## Ge3 Ni4 Sn5 (P-43m), uniaxial [001] strain of +1.6%
HISS results
calculated Eg: 0.00 eV

## Zn2Sn2As3Sb (C2), -0.8% biaxial strain in the (001) plane
DFT (PBEsol) results
lowest q = 0 optical phonon frequency ν_opt (minus sign if imaginary): 52.29 cm⁻¹

## zircon-type YVO4, uniaxial [001] strain of +1%
DFT (PBEsol) results
energy difference ΔE with respect to the unstrained lattice: 0.979 meV atom⁻¹
uniaxial normal stress (compression negative): 2.545 GPa

## Ag1 Cu2 Lu3 O6 (C2/m)
HSE06+BSE results
remark: doubtful
electron–hole binding energy of the lowest direct excitonic state: 0.546 eV
589 nm refractive index with excitonic contributions included: 2.325

## C15 NbCr2 (Fd-3m), biaxially strained by +1.5% in the (001) plane, cell otherwise fixed
hybrid DFT (HSE06) results
remark: without LO-TO splitting
highest optical phonon frequency at Γ: 392 cm⁻¹

## wolframite-type ScTaO4 (P2/c), +2% axial strain along [100] at fixed cross-section
revPBE0+SOC results
calculated smallest valence-to-conduction band gap at the same k-point: 6.516 eV

## As1 Ga4 In2 N1 P4 (P1)
hybrid DFT (HSE06) results
effective mass of electrons: 0.10 m_0

## As1 In2 N1 (Pmc2_1)
MACE-MPA-0 (machine-learned potential) results
mean atomic volume: 21.7 Å^3/atom

## Al2 As2 Ga1 Sb1 (Imm2)
MVS results
effective mass of electrons: 0.35 m_0

## In2 Te1 (C2/m), -3% equibiaxial strain in (001)
DFT (PBEsol) results
remark: without LO-TO splitting
highest optical phonon frequency at Γ: 134 cm⁻¹

## C2 Ga1 Ge1 V4 (P-6m2)
DFT (PBEsol) results
lowest q = 0 optical phonon frequency ν_opt (minus sign if imaginary): 104.9 cm⁻¹

## Cr2 Mn1 S4 (P-1), constrained to the MnCr2Se4 lattice
PBEsol+DMFT results
calculated Eg: 1.01 eV